First-principles data

With r2SCAN+rVV10, we obtain for initially bare Pd(111), after adsorbing 30.5 F per nm² (0.79 nm² cell) (remark: a rebuilt layer, which a real surface needn't reach; from a provisional projection; its electronic state is in doubt; r2SCAN+rVV10's magnetism here may be an artefact) a mean ICOHP of the intact back bonds to Pd before the modification (lifted surface Pd bonded to 4 F of the added atoms) of -0.96 eV and a mean ICOHP of the intact back bonds to Pd after the modification (lifted surface Pd bonded to 4 F of the added atoms) of -0.60 eV.